Bi2Sb4Se4Te5 in P1, neutral missing tellurium atom (v_{Te}) (site 2 of 5), 30-atom cell / r²SCAN+D3(BJ) / mean outward shift of the defect site's first shell of neighbours: -0.180 Å / largest shift of a host atom: 0.722 Å
BaCuPS4 in I-4, neutral missing phosphorus atom (v_{P}), 28-atom cell / r2SCAN / mean outward shift of the defect site's first shell of neighbours: -0.269 Å / largest shift of a host atom: 2.252 Å
Mo3Cr2N5 in P-6m2, neutral missing nitrogen atom (v_{N}) (next to 6 Cr), 40-atom cell / r2SCAN / mean outward shift of the defect site's first shell of neighbours: 0.038 Å / largest shift of a host atom: 0.174 Å
FeNiSnO4 in Imma, neutral missing iron atom (v_{Fe}), 28-atom cell / r2SCAN / mean outward shift of the defect site's first shell of neighbours: 0.120 Å / largest shift of a host atom: 0.171 Å